A15 V3Ir (Pm-3n) / r2SCAN / centroid of the V-projected phonon DOS: 248 cm^-1 / centroid of the Ir-projected phonon DOS: 140 cm^-1